Simulation summary

formula; space group; case; theory; lowest optical phonon at the zone centre (negative if imaginary) [cm⁻¹]
K₅PS; P4/mmm, tetragonal; -; SOGGA; 49.10
CaSrSb2As2; Pm; -; MACE-MPA-0 (machine-learned potential); 32.96
CFe₂Ga₂Y; P4/mmm, tetragonal; -1.5% (001) biaxial strain; DFT (r2SCAN); 133.2
Cu₃Pt; Pm3̄m, cubic; uniaxial strain ∥ [110]: +2%; DFT-PBEsol; 136.4